DFT results

[rev-vdW-DF2] sublimation Os2(C5H4Me)2(CO)4(s) → Os2(C5H4Me)2(CO)4(g), molecular solid, space group: P21/c, formula units per primitive cell: 2, packing: hypothetical, from the Ru analog (remark: this method missed its lab check on differences between like compounds; probably too high, as the crystal has no thermal expansion or disorder): sublimation entropy at 298 K and 1 bar = 226 J/(mol K)
[rev-vdW-DF2] the sublimation VF5(s) → VF5(g), chain structure, space group Pnma, 8 formula units per primitive cell (remark: this method missed its lab check on differences between like compounds; probably too high, as the crystal has no thermal expansion or disorder): sublimation entropy at 298 K and 1 bar = 176 J/(mol K)
[rev-vdW-DF2] solid-state Mn(C₁₁H₁₂N)(CO)₃, molecular crystal, SG P1̄, 2 f.u./primitive cell (remark: this method missed its lab check on differences between like compounds; probably too high, as the crystal has no thermal expansion or disorder): sublimation entropy at 298 K and 1 bar = 224 J/(mol K)
[rev-vdW-DF2] solid Re(C5H4NO)(CO)4 (C5H4NO has SMILES [O-]C=C1C=CC=N1), molecular crystal, SG P21/c, 4 f.u./primitive cell (remark: this method missed its lab check on differences between like compounds; probably too high, as the crystal has no thermal expansion or disorder; a free molecule wasn't fully relaxed): sublimation entropy at 298 K and 1 bar = 216 J/(mol K)
[rev-vdW-DF2] sublimation Al2(C4H11OSi)2(CH2SiMe3)4(s) → Al2(C4H11OSi)2(CH2SiMe3)4(g) (C4H11OSi has SMILES C[Si](C)(C)C[O-], CH2SiMe3 has SMILES C[Si](C)(C)[CH2-]), molecular solid, space group: P1̄, formula units per primitive cell: 2, packing: hypothetical, from the Ga analog (remark: this method missed its lab check on differences between like compounds; probably too high, as the crystal has no thermal expansion or disorder): sublimation entropy at 298 K and 1 bar = 297 J/(mol K)